DFT results

formula  symmetry  case  theory  remark  density of states within about 0.2 eV of the Fermi energy [states/eV per atom]
orthorhombic C2Si3  Imm2, no. 44  -  r2SCAN  -  0.293
Rb2BiPb3  R-3m  on the lattice of K2BiPb3  revPBE  doubtful  0.521
BaSrNiAsO6  F-43m  +3% uniaxial strain along [001], other dimensions held  PBEsol  doubtful  0.469
orthorhombic Cu2AlSb  Pmn2_1, no. 31  on the lattice of Ni2AlSb  LDA  -  0.358
monoclinic PtNiGeSi  Pm, no. 6  +2.4% biaxial strain in the (001) plane  AM05  -  0.337
trigonal Si4C3Ge  P3m1, no. 156  -  rev-vdW-DF2  -  0.215
tantalum(IV) oxide (TaO2)  -  2D form  r2SCAN  -  0.880
monoclinic PtSSe  C2/m, no. 12  -  LDA  doubtful  0.175